Calculated properties

HSE06 run on BiCl3 [P21/c] finished: computed lowest direct bandgap = 4.22 eV
r2SCAN+U run on Mn3O6Y2 [P-1] finished: ρ_calc = 4.85 g cm⁻³, ΔE vs. competing phases = 109 meV atom⁻¹